First-principles data

At the DFT-PBEsol level, a (10-10)-oriented Zr6CO2 surface in P-31m (4.9 Å thick film) shows a N(E) within ~0.2 eV of E_F of 0.937 states/eV per atom. At the HISS+SOC level, a (100)-oriented film of IrZn8 (thickness ≈ 8 Å, indexed as {110} in the underlying cubic cell, Cd substituted for the outermost Zn) (remark: doubtful) shows a N(E) within ~0.2 eV of E_F of 0.281 states/eV per atom. At the SCAN+rVV10 level, Ba2AuCu in Amm2 shows a N(E) within ~0.2 eV of E_F of 0.700 states/eV per atom and an average Fermi velocity of 4.303 10⁵ m/s. According to DFT-PBEsol, the (110) surface of MgHfZn2 in Fm-3m (9.1 Å film) (remark: doubtful) has a N(E) within ~0.2 eV of E_F of 0.614 states/eV per atom. According to HSE06+D3(BJ), an ultrathin sheet of NbW3S8 in Pm (1L nanosheet) has a N(E) within ~0.2 eV of E_F of 0.188 states/eV per atom. At the HISS level, a (001)-oriented NiBiSe surface in P213 (12.3 Å thick film) shows a N(E) within ~0.2 eV of E_F of 0.282 states/eV per atom. According to r2SCAN+SOC, a (100)-oriented TaRh2Zn surface in I4/mmm (8.1 Å thick film) has a N(E) within ~0.2 eV of E_F of 0.718 states/eV per atom. At the SOGGA level, a (100)-oriented CoNi2Al4 surface in C2/m (8.7 Å thick film) shows a N(E) within ~0.2 eV of E_F of 0.383 states/eV per atom. At the DFT-r2SCAN level, a (101)-oriented La4YGa5 surface in P4/mmm (14.4 Å thick film) shows a N(E) within ~0.2 eV of E_F of 0.647 states/eV per atom. According to DFT (LDA), the (11-20) surface of Zr4RuAlC2 in P-6m2 (4.9 Å film) has a N(E) within ~0.2 eV of E_F of 0.842 states/eV per atom. According to DFT-r2SCAN, a (100)-oriented film of Ti2Al3 (thickness ≈ 8 Å, indexed as {110} in the underlying cubic cell, Mg substituted for the outermost Al) has a N(E) within ~0.2 eV of E_F of 0.946 states/eV per atom. According to DFT-HSE06, Ir3Rh5 in P4/mmm has a N(E) within ~0.2 eV of E_F of 0.832 states/eV per atom.